Within rev-vdW-DF2//r2SCAN+rVV10, the reaction CCTBA → CO* + C11H10Co2O5* (dissociative adsorption) on unpassivated Co(0001) surface (periodic surface cell, 0.84 nm²) (remark: r2SCAN+rVV10 missed its lab check on barriers; crowded by its periodic images) is found to have an activation barrier relative to the adsorbed state of 0.46 eV, a relative energy of the transition state (zero = separated reactants) of -2.23 eV, a reverse barrier of 0.46 eV and a max(Ej − Ei) over all states i and later states j of the reaction path of 0.46 eV.
The etch step (*Ge)GeBr3 + HCl(g) → *GeH + GeBr3Cl(g) (HCl breaking the last Ge-Ge back bond) on H-terminated Ge(111) (one H per surface Ge atom) (supercell cross-section 1.25 nm²) was studied in r2SCAN+rVV10 (remark: this method missed its lab check on barriers; a barrierless path may exist), where its activation barrier relative to the adsorbed reactants equals 2.30 eV, its transition state energy ETS referenced to the free reactants equals 2.05 eV, its Ea,rev (from adsorbed products) equals 1.96 eV and its overall energy barrier (largest increase from any state to a subsequent one, including desorption) equals 2.30 eV.
The etch step *Ga + *OH + HF(g) + NH3(g) → *Ga-F + H2O(g) + NH3(g) (HF turning OH into H2O, with NH3 as the proton's relay) on GaN(0001), with OH on three in four of the top Ga atoms and H2O on the rest (1.05 nm² cell) was studied in HSE06-D3(BJ)//r2SCAN+rVV10 (remark: not checked against measurements; a barrierless path may exist; a higher saddle may lie on the way; the polar slab has an unscreened field; the saddle covers only a later part of the step; the saddle may be that of another motion; the surface is metastable, as it has a lower form), where its Ea from an intermediate equals 0.36 eV, its apparent activation barrier relative to the separated reactants equals -1.01 eV and its overall barrier including desorption (largest rise from any state to a later one) equals 1.20 eV.
Within HSE06-D3(BJ)//r2SCAN+rVV10 with a CCSD(T) cluster correction, the reaction Ge-O-H* + InMe3 → Ge-O-InMe2* + CH4 (next cycle's ligand exchange; following O-H* + GeCl4 → O-GeCl3* + HCl and then O-GeCl3* + H2O → O-GeCl2(OH)* + HCl and then O-GeCl2(OH)* + H2O → O-GeCl(OH)2* + HCl and then O-GeCl(OH)2* + H2O → O-Ge(OH)3* + HCl; the grafted Ge is bonded to one O of the surface) on α-cristobalite SiO2(101) with 4.9 single silanols per nm² (1.63 nm² cell) (remark: r2SCAN+rVV10 missed its lab check on barriers) is found to have an energy barrier relative to the adsorbed reactants of 0.83 eV, a transition state energy ETS referenced to the non-interacting reactants of -0.11 eV, an activation barrier for the reverse reaction, starting from the adsorbed products of 1.69 eV and an overall energy barrier including desorption (largest rise from any state to a subsequent one) of 0.83 eV.
Within r2SCAN+rVV10, the reaction O-H* + LaCp3 → O-La(C5H5)2* + CpH (first ligand exchange) on hydroxylated α-Al2O3(0001), with 15.3 bridging OH per nm² (1.37 nm² cell) (remark: this method missed its lab check on barriers) is found to have an energy barrier relative to the adsorbed reactants of 1.39 eV, a transition state energy ETS referenced to the non-interacting reactants of -0.08 eV, an activation barrier for the reverse reaction, starting from the adsorbed products of 1.01 eV and an overall energy barrier including desorption (largest rise from any state to a subsequent one) of 1.39 eV.
The reaction N-H* + InEt3 → N-InEt2* + C2H6 (first ligand exchange) on β-Si3N4(0001) with 6.0 NH2 and 6.0 NH per nm² (1.50 nm² cell) was studied in HSE06-D3(BJ)//r2SCAN+rVV10 (remark: r2SCAN+rVV10 missed its lab check on barriers), where its energy barrier relative to the adsorbed reactants equals 1.36 eV, its transition state energy ETS referenced to the non-interacting reactants equals 0.04 eV, its activation barrier for the reverse reaction, starting from the adsorbed products equals 1.39 eV and its overall energy barrier including desorption (largest rise from any state to a subsequent one) equals 1.36 eV.
The reaction OMe* → O* + CH3* (ligand's decomposition on a metal; following MeOH → OMe* + H) on unpassivated Pt(111) surface (periodic surface cell, 1.07 nm²) was studied in rev-vdW-DF2//r2SCAN+rVV10 (remark: not checked against measurements; its electronic state is in doubt), where its barrier height equals 1.37 eV and its reverse barrier equals 1.42 eV.
The etch step *PH2 + *PH → *P + PH3(g) (PH3 forming from PH2 and a neighbouring PH; once the site has reacted with 3 HCl) on clean InP(110) (1.47 nm^2 surface supercell) was studied in RPBE//r2SCAN+rVV10 (remark: not checked against measurements; a higher saddle may lie on the way; the initial surface may have a lower form; the reference surface relaxed to a lower form; the saddle covers only a later part of the step), where its energy barrier from the start of the reaction path equals 0.60 eV.
Within rev-vdW-DF2//r2SCAN+rVV10, the etch step (*Ge)2(*GeH)Si(OH) + HF(g) + HF(g) → (*Ge)(*GeH)SiF(OH) + *GeH + HF(g) (HF breaking the Si-Ge back bond, with a second HF as the proton's relay) on Si0.5Ge0.5(100), with OH on each dimer's Si and H on its Ge, on alternate sides of the row (at the Si that starts bonded to O at 1.66, Ge at 2.39, Ge at 2.39 and Ge at 2.46 Å, whose 2.39 Å bond breaks, 1.22 nm² cell) (remark: r2SCAN+rVV10 missed its lab check on barriers; one random arrangement of the alloy) is found to have an activation barrier relative to the adsorbed reactants of 1.37 eV, a transition state energy ETS referenced to the free reactants of 0.03 eV and an Ea,rev (from adsorbed products) of 0.92 eV.
The reaction H(g) + SiH2Cl* → SiH2* + HCl(g) (abstraction by a radical) at a surface C atom on otherwise H-covered diamond(001)-2×1 (H adsorbed on a neighbouring C atom, 1.01 nm² slab cell) was studied in rev-vdW-DF2//r2SCAN+rVV10 (remark: r2SCAN+rVV10 missed its lab check on barriers), where its activation barrier relative to the adsorbed state equals 0.42 eV, its relative energy of the transition state (zero = separated reactants) equals 0.32 eV, its Ea,rev (from adsorbed products) equals 0.34 eV and its overall energy barrier including desorption (largest rise from any state to a later one) equals 0.42 eV.
The reaction B-O + HCl → B-Cl + H-O of one molecule with one B-O bond in BSG (Si30B8O72, B:Si = 4:15) (reaction at the bond whose TS lies lowest of those examined) was studied in PBE0-D3(BJ) on r2SCAN+rVV10 geometries (remark: barely checked against measurements; the glass is a bond-switching model; probably about 0.2 eV too low, to judge by coupled cluster on molecules; the attacked bond doesn't fully break), where its activation energy relative to the molecule's lowest-energy state next to the bond equals 0.94 eV.
Within HSE06-D3(BJ)//r2SCAN+rVV10, the reaction P(SiH3)3(g) → P(SiH3)2* + SiH3* (dissociative adsorption; P(SiH3)2 goes to the Si adatom and SiH3 to the Si rest atom) at an adatom and the nearest rest atom (bare Si and bare Si) on clean Si(111)-(2×2) with adatoms (periodic surface cell, 1.54 nm²) (remark: r2SCAN+rVV10 missed its lab check on barriers; a spin crossing wasn't calculated; its electronic state is in doubt; the surface has already gained unpaired spins) is found to have an activation barrier relative to the adsorbed state of 0.17 eV and a max(Ej − Ei) over all states i and later states j of the reaction path of 0.17 eV.
The reaction NH3(g) → NH2* + H* (dissociative adsorption; NH2 goes to the In atom and H to the As atom) at two bonded surface atoms (bare In and bare As) on InAs(110) surface without adsorbates (periodic surface cell, 1.57 nm²) was studied in HSE06-D3(BJ)//r2SCAN+rVV10 (remark: r2SCAN+rVV10 missed its lab check on barriers), where its activation barrier relative to the adsorbed state equals 2.23 eV, its relative energy of the transition state (zero = separated reactants) equals 1.07 eV and its reverse barrier equals 0.49 eV.
Within r2SCAN+rVV10, the etch step *ZrF4 + HCl(g) → *ZrF4-Cl + H (on 1 O), where Cl is shared with Zr (HCl splitting its H-Cl bond) on fluorinated monoclinic ZrO2(-111), with 18.0 F per nm² (at a site with one Zr that starts bonded to O at 1.97, O at 1.99, O at 2.24, F at 2.02, F at 2.07, F at 2.16 and F at 2.36 Å, 1.33 nm² cell) (remark: not checked against measurements; a lower path may exist; the saddle may be that of another motion; the surface is metastable, as it has a lower form) is found to have an activation barrier relative to the adsorbed reactants of 1.43 eV, a transition state energy ETS referenced to the free reactants of 1.03 eV and an overall forward barrier (maximum energy rise between any two states in reaction order) of 1.43 eV.
The reaction AsH3(g) + Cl* → AsH2* + HCl(g) (exchange with a surface group; the molecule's H atom bonds to the surface group's Cl atom, and the rest of the molecule stays on the surface) at a surface Ga atom on otherwise bare GaAs(110) (H adsorbed on a neighbouring As atom, 1.35 nm² slab cell) was studied in RPBE//r2SCAN+rVV10 (remark: not checked against measurements; the barrier may be largely the molecule's release from another site), where its activation barrier relative to the adsorbed state equals 1.15 eV, its relative energy of the transition state (zero = separated reactants) equals 0.98 eV, its Ea,rev (from adsorbed products) equals 0.11 eV and its overall energy barrier including desorption (largest rise from any state to a later one) equals 1.15 eV.
Within RPBE//r2SCAN+rVV10, the reaction InCH3(g) + H* → InH(CH3)* (insertion in a surface bond) at a surface N atom on H-terminated InN(000-1) (θ_H = 0.75 ML, cell area 1.30 nm²) (remark: not checked against measurements) is found to have an activation barrier relative to the adsorbed state of 1.54 eV, a relative energy of the transition state (zero = separated reactants) of 0.98 eV and a reverse barrier of 0.86 eV.
The etch step (*C)SiF3 + HF(g) + H2O(g) → *CH + H2O(g) + SiF4(g) (HF breaking the last Si-C back bond, with H2O as the proton's relay; once the site has reacted with 2 HF) on H-terminated 4H-SiC(0001) (one H per surface Si atom) (supercell cross-section 0.98 nm²) was studied in r2SCAN+rVV10 (remark: this method missed its lab check on barriers; a barrierless path may exist; a higher saddle may lie on the way; a lower path may exist; on the hexagonally stacked one of this polytype's two terraces; the saddle covers only a later part of the step), where its activation barrier relative to the adsorbed reactants equals 1.26 eV and its transition state energy ETS referenced to the free reactants equals 0.51 eV.
The reaction Si-O + HBr → Si-Br + H-O of one molecule with one Si-O bond in MgSiO3 in non-crystalline form (one site chosen for a low-lying TS, bond length 1.64 Å, attacked Si neighbors: 4 O, leaving O neighbors: 1 Si + 2 Mg, angles to the bond: 116°, 134°) was studied in PBE0-D3(BJ) on r2SCAN+rVV10 geometries (remark: barely checked against measurements; a learned potential made the glass; other bonds change too; probably about 0.2 eV too low, to judge by coupled cluster on molecules; the search is unsure in glasses with a metal; the highest of 2 saddles; includes the molecule's move from another atom, where it may react more easily; next to no barrier is left with zero-point energy; a higher saddle may lie on the way), where its activation energy relative to the molecule's lowest-energy state next to the bond equals 0.04 eV.
Within rev-vdW-DF2 on r2SCAN+rVV10 geometries, the reaction Al-O + CH3OH → Al-OCH3 + H-O of one molecule with one Al-O bond in LaAlO3 in non-crystalline form (reaction at the bond whose TS lies lowest of those examined) (remark: barely checked against measurements; a learned potential made the glass; probably about 0.2 eV too low, to judge by coupled cluster on molecules; the search is unsure in glasses with a metal; the molecule may have easier ways to react; the attacked bond doesn't fully break) is found to have an activation energy relative to the molecule's lowest-energy state next to the bond of 0.42 eV.
Within HSE06-D3(BJ)//r2SCAN+rVV10, the reaction O-H* + SiCl4 → O-SiCl3* + HCl (first ligand exchange) on a-InGaZnO4 slab with a surface OH concentration of 6.9 per nm² (slab area 1.16 nm² per cell) (remark: r2SCAN+rVV10 missed its lab check on barriers; a higher saddle may lie on the way; one patch of a glass that a learned potential made) is found to have an energy barrier relative to the adsorbed reactants of 0.80 eV, a transition state energy ETS referenced to the non-interacting reactants of -0.42 eV, an activation barrier for the reverse reaction, starting from the adsorbed products of 0.94 eV and an overall energy barrier including desorption (largest rise from any state to a subsequent one) of 0.80 eV.
The etch step SF6(g) → F (on 1 W) + SF5 (on 1 O) (SF6 breaking its S-F bond) on clean (001)-oriented slab of monoclinic WO3 (1.08 nm^2 surface supercell) was studied in rev-vdW-DF2//r2SCAN+rVV10 (remark: not checked against measurements; a lower path may exist), where its activation barrier relative to the adsorbed state equals 2.49 eV, its apparent activation barrier relative to the separated reactants equals 2.19 eV, its reverse barrier equals 2.34 eV and its largest cumulative energy rise between any state and a later one on the reaction pathway equals 2.49 eV.
Within HSE06-D3(BJ)//r2SCAN+rVV10, the reaction O-H* + AlEt3 → O-AlEt2* + C2H6 (first ligand exchange) on hydroxylated monoclinic-phase HfO2(001) at 7.6 bridging OH per nm² (slab area 1.06 nm² per cell) (remark: r2SCAN+rVV10 missed its lab check on barriers) is found to have an energy barrier relative to the adsorbed reactants of 0.35 eV, a transition state energy ETS referenced to the non-interacting reactants of -1.73 eV, an activation barrier for the reverse reaction, starting from the adsorbed products of 1.05 eV and an overall energy barrier including desorption (largest rise from any state to a subsequent one) of 0.35 eV.
Within r2SCAN on r2SCAN+rVV10 geometries, the reaction Hf-O + H2 → Hf-H + H-O of one molecule with one Hf-O bond in amorphous HfAl2O5 (at one 2.09 Å bond picked for a low transition state, with the attacked Hf bonded to 6 O, and the leaving O to 2 Al and 1 Hf at angles of 99° and 111° to the bond) (remark: barely checked against measurements; a learned potential made the glass; other bonds change too; probably about 0.2 eV too low, to judge by coupled cluster on molecules; the search is unsure in glasses with a metal; includes the molecule's move from another atom, where it may react more easily; the attacked bond doesn't fully break) is found to have an activation energy relative to the molecule's lowest-energy state next to the bond of 0.54 eV.
Within rev-vdW-DF2//r2SCAN+rVV10, the reaction O-H* + ZrCl4 → O-ZrCl3* + HCl (first ligand exchange) on hydroxylated bixbyite In2O3(111), with 3.4 bridging OH per nm² (1.78 nm² cell) (remark: r2SCAN+rVV10 missed its lab check on barriers; no saddle was found) is found to have an energy barrier relative to the adsorbed reactants of 2.00 eV.
Within ωB97M-V//r2SCAN+rVV10, the ligand transfer O* + CF4 → O-CF3* + F*, which hands F to a top Sn atom (originally bonded to 5 O) on adsorbate-free rutile-type SnO2(110) (1.29 nm^2 surface supercell) (remark: not checked against measurements; sensitive to the slab's thickness) is found to have an activation barrier relative to the adsorbed state of 1.98 eV, an apparent activation barrier relative to the separated reactants of 1.50 eV, a reverse barrier of 3.64 eV and a largest cumulative energy rise between any state and a later one on the reaction pathway of 1.98 eV.
The reaction Zr(NMe2)4 → Zr(NMe2)3* + NMe2* (dissociative adsorption) on uncovered (10-10) face of ZnO in the wurtzite structure (periodic surface cell, 1.34 nm²) was studied in rev-vdW-DF2//r2SCAN+rVV10 (remark: r2SCAN+rVV10 missed its lab check on barriers; a higher saddle may lie on the way; crowded by its periodic images; the saddle covers only a later part of the step), where its activation barrier relative to the adsorbed state equals 0.16 eV and its relative energy of the transition state (zero = separated reactants) equals -3.32 eV.